Calculated properties

At the HSE06 level, CsRbHgF₆ [No. 156] shows a calculated Eg^dir of 2.59 eV and a calculated band gap with SOC of 2.49 eV.
At the HSE06 level, SrSn₃S₄ [No. 6] shows a calculated Eg^dir of 1.15 eV, a calculated band gap with SOC of 1.04 eV and a calculated spin-orbit-corrected direct band-gap energy of 1.10 eV.
According to HSE06, Ag₃ZrF₇ [No. 8] has a calculated Eg^dir of 3.55 eV, a calculated band gap with SOC of 3.45 eV and a calculated spin-orbit-corrected direct band-gap energy of 3.49 eV.
At the HSE06 level, Rb₂CuFeCl₆ [No. 225] shows a calculated Eg^dir of 1.73 eV.
According to HSE06, SnO(SO₄) [No. 15] has a calculated Eg^dir of 4.97 eV, a calculated band gap with SOC of 4.94 eV and a calculated spin-orbit-corrected direct band-gap energy of 4.98 eV.
According to HSE06, Ba₂(CO₃)F₂ [No. 60] has a calculated Eg^dir of 6.85 eV and a calculated band gap with SOC of 6.85 eV.
According to HSE06, Cs2NaAlP2 [Ibam] has a calculated Eg^dir of 2.51 eV and a calculated band gap with SOC of 2.26 eV.
At the r2SCAN level, PdGaCrO₆ [No. 102] shows a calculated Eg^dir of 0.12 eV.